Calculated properties

Within r2SCAN+rVV10, Ga2Te2S3 (C2/m) is found to have a formation energy from the elements of -0.41 eV per atom.
ZnAl2GeO6 (R3) was studied in DFT-PBEsol, where its formation energy from the elements equals -2.40 eV per atom.
niobium tungsten molybdenum sulfide (NbW2MoS8) (P3m1) was studied in DFT-HSE06 (remark: doubtful: it includes the strain energy of another functional's geometry), where its formation energy from the elements equals -0.95 eV per atom.
Within DFT-HSE06, gold tin antimonide (AuSnSb) (P3m1) (remark: doubtful: it includes the strain energy of another functional's geometry) is found to have a formation energy from the elements of -0.03 eV per atom.
potassium platinum phosphide (K4PtP2) (R-3m) was studied in PET-OMat-S (machine-learned potential), where its formation energy from the elements equals -0.41 eV per atom.
BaSrAg2Sb2 (P-3m1) was studied in PET-MAD-S 1.6 (machine-learned potential), where its formation energy from the elements equals -0.92 eV per atom.
NpCuNO (P4/nmm) was studied in DFT-r2SCAN (remark: doubtful: it includes the strain energy of another functional's geometry), where its formation energy from the elements equals -1.45 eV per atom.
Within vdW-DF2, barium lead ruthenium germanide (BaPbRuGe2) (I4mm) is found to have a formation energy from the elements of -0.25 eV per atom.
Within WC, zirconium niobium aluminum carbide (Zr3NbAl2C2) (P-3m1) (ordered, space group P-3m1, 17% unlike pairs) (remark: doubtful: it includes the strain energy of another functional's geometry) is found to have a formation energy from the elements of -0.70 eV per atom.
Within DFT-PBEsol, lead mercury zinc selenide (PbHg2ZnSe4) (Pm) is found to have a formation energy from the elements of -0.32 eV per atom.
β-CrPO4 (spin-polarized, FM) was studied in DFT-PBEsol, where its formation energy from the elements equals -2.17 eV per atom.
ruthenium cobalt silicide (RuCoSi) (P4/nmm) was studied in MACE-MPA-0 (machine-learned potential), where its formation energy from the elements equals -0.39 eV per atom.
Within MACE-MPA-0 (machine-learned potential), MgPbSnSe3 (P3m1) is found to have a formation energy from the elements of -0.71 eV per atom.
copper tungsten oxide (Cu2WO5) (C2/m) was studied in DFT-PBEsol (remark: doubtful), where its formation energy from the elements equals -1.30 eV per atom.
Within DFT-PBEsol, TaNbWMo (P4222) is found to have a formation energy from the elements of -0.12 eV per atom.
Within DFT-PBEsol, Hg2Zn3Se2STe2 (P1) (ordered, space group P1, 59% unlike pairs) is found to have a formation energy from the elements of -0.39 eV per atom.
BAl4N2P3 (I-4m2) was studied in rev-vdW-DF2 (remark: doubtful: it includes the strain energy of another functional's geometry), where its formation energy from the elements equals -0.70 eV per atom.
Within DFT-HSE06, AuPb (P21/m) (remark: doubtful: it includes the strain energy of another functional's geometry) is found to have a formation energy from the elements of -0.07 eV per atom.
Within DFT-r2SCAN, the Fe-Pt-Ga compound Fe3Pt4Ga (Pmmm) is found to have a formation energy from the elements of -0.40 eV per atom.
Within MACE-MPA-0 (machine-learned potential), titanium nickel silicide (TiNiSi3) (Cmmm) is found to have a formation energy from the elements of -0.43 eV per atom.
Ba2OSe (P4/nmm) was studied in DFT-HSE06, where its formation energy from the elements equals -2.43 eV per atom.
Within PET-MAD-S 1.6 (machine-learned potential), Cs2NbCl4I2 (I4/mmm) is found to have a formation energy from the elements of -1.73 eV per atom.
Within DFT-PBEsol, iron gallium germanide (Fe6GaGe) (P-6m2) is found to have a formation energy from the elements of -0.14 eV per atom.
Within optB88-vdW, the Ca-In compound Ca2In (Cmc21) (remark: doubtful: it includes the strain energy of another functional's geometry) is found to have a formation energy from the elements of -0.32 eV per atom.